Simulation summary

We ran r²SCAN on orthorhombic NiVSb in Pnma and found that its bulk elastic modulus is 116 GPa.

Experimentally, BaSiF6 (R-3m) has a formation enthalpy of -2894 kJ/mol, or -3.749 eV/atom (298 K). We ran r2SCAN+rVV10 on rhombohedral BaSiF6 (barium fluosilicate) in R-3m and found that its ΔHf is -3.9 eV/atom.